Computed values

When GaV2C (space group P63/mmc, No. 194) is calculated with HSEsol, the volume per atom is 11.3 Å^3/atom. We ran DFT (PBEsol) on Cs2UO2Cl4 (space group C2/m) (+2.25% biaxial strain in the (001) plane, other dimensions held) and found that its minimum optical phonon frequency ω_min at the Γ point (imaginary modes negative) is 29.41 cm^-1, its one-third of the trace of the high-frequency dielectric tensor is 2.884 and its directionally averaged long-wavelength refractive index is 1.698. When unstrained Cs2UO2Cl4 (C2/m) is measured, the refractive index is 1.614 (at 589 nm, least principal value). We ran TM on Pt3ZrSr2Sb4 (space group P-4m2, No. 115) (under biaxial strain of +2.4% in the (001) plane) (remark: doubtful) and found that its total energy per atom referenced to zero strain is 7.827 meV atom⁻¹. We ran DFT (r2SCAN) on Ni6Pt2Fe6CoCr (space group Cm, No. 8) and found that its magnetic moment per atom is 1.75 μB per atom.